Simulation summary

amorphous indium gallium zinc oxide with an atomic ratio of In:Ga:Zn = 1:1:4, O atom (bonded to 1 In and 2 Zn; to 2 In and 2 Zn without the defect; 1.54 Å from the defect) at interstitial H (charge -1; as a hydroxyl; nearest metals Zn at 2.3 Å, Zn at 2.5 Å, Zn at 2.5 Å, Zn at 2.6 Å and Zn at 2.9 Å)
functional: r²SCAN
remark: not checked against measurements; a learned potential made the glass; metals trap two of the electrons, and in HSE06 such forms are almost never as stable as charge +1; includes a lasting rearrangement of the glass; without the cell's charged background, about 0.2 eV higher per unit of positive charge; with the core hole its sign may differ
initial-state O 1s binding-energy shift (relative to its element's mean in the defect-free film): -0.54 eV
initial-state O 1s binding-energy shift (relative to the same atom without the defect): -0.81 eV

InGaZnO4 in P2/m, W on In's site, Ga and Zn ordered in rows, charge +1, spin 1, on the In site with 6 O at a mean 2.19 Å, about C2h symmetry
functional: DD-PBE0 on HSE06 geometries
remark: sensitive to the k-mesh
net spin on all the Ga atoms: 0.01 electrons
net spin on all the In atoms: 0.07 electrons
net spin on all the O atoms: 0.38 electrons
net spin on all the W atoms: 1.53 electrons
net spin on all the Zn atoms: 0.01 electrons

interstitially incorporated Bi in amorphous Ru72B28, initially placed in the largest voids and relaxed, averaged over sites
functional: r²SCAN
remark: a learned potential made the glass
Bader charge of Bi (at rest): 0.50 e
Bader volume of Bi (at rest): 18.2 Å³
magnetic moment of Bi (at rest): 0 μB
distance from Bi to its nearest atom (at rest): 2.62 Å

Ni2Al3 in P-3m1, No. 164, Sb diffusion by exchange with a vacancy, replacing aluminum, with an aluminum-site vacancy as its partner
functional: r²SCAN
remark: this method missed its lab check; an upper bound
activation energy of diffusion at a fixed vacancy concentration: 0.65 eV